W_Ga-doped α-Ga2O3 (R-3c) at 6.25% Ga-site occupancy (2.6×10^21 cm^-3), periodically doped with neutral impurities, r2SCAN cell parameters from before doping, excluding SOC / TASK on r2SCAN geometries (remark: not checked against measurements; other states lie between the host-like edges) / calculated E_g between filled and empty bands (doped supercell, sampled k-points): 0.873 eV
F-43m 3C-SiC with 1.56% V occupancy of the Si site (7.6×10²⁰ cm⁻³), periodic doping, neutral charge state, lattice vectors held at pristine r2SCAN values, -42m symmetry at the dopant, SOC off / TASK on r2SCAN geometries (remark: not checked against measurements; another form is close in energy, and other methods may prefer it; other states lie between the host-like edges) / calculated E_g between filled and empty bands (doped supercell, sampled k-points): 0.527 eV
InGaZnO4 (R3m) with As on 11.1% of the In sites (1.4×10²¹ cm⁻³), crystal with Ga and Zn in separate layers, periodic array of neutral dopants, at the undoped r2SCAN lattice, site symmetry m, no spin-orbit coupling / HSE06 on r2SCAN geometries (remark: not checked against measurements; another form is close in energy, and other methods may prefer it) / calculated E_g between filled and empty bands (doped supercell, sampled k-points): 2.084 eV
heavily doped Si (Fd-3m) with N substituting for 0.463% of the host atoms (2.3×10²⁰ cm⁻³), periodic doping, neutral charge state, lattice vectors held at pristine r2SCAN values, 3m symmetry at the dopant, SOC off / TASK on r2SCAN geometries (remark: not checked against measurements; another form is close in energy, and other methods may prefer it; other states lie between the host-like edges) / calculated E_g between filled and empty bands (doped supercell, sampled k-points): 0.791 eV
oxygen-doped 2H-MoS2 (P63/mmc) at a doping level of 7.7×10²⁰ atoms/cm³ (2.08% S-site substitution), bulk layered compound, periodic impurities in the neutral charge state, lattice vectors from r2SCAN+rVV10 before doping, SOC off / HSE06 on r2SCAN+rVV10 geometries (remark: not checked against measurements; other states lie between the host-like edges) / calculated E_g between filled and empty bands (doped supercell, sampled k-points): 1.369 eV
4H-SiC (P63mc) with Se on 6.25% of the C sites (3.0×10²¹ cm⁻³), periodic array of neutral dopants, site beside 4 Si (hexagonal), at the undoped r2SCAN lattice, site symmetry 3m, no spin-orbit coupling / HSE06 on r2SCAN geometries (remark: not checked against measurements; the structure may be peculiar to so small a cell; another form is close in energy, and other methods may prefer it) / calculated E_g between filled and empty bands (doped supercell, sampled k-points): 0.901 eV
InGaZnO4 (R3m) with Pb on 25% of the In sites (3.1×10²¹ cm⁻³), crystal with Ga and Zn in separate layers, periodic array of neutral dopants, at the undoped r2SCAN lattice, no spin-orbit coupling / HSE06 on r2SCAN geometries (remark: not checked against measurements; a negative gap means that bands overlap; its carriers are neither clearly free nor bound) / calculated E_g between filled and empty bands (doped supercell, sampled k-points): -0.309 eV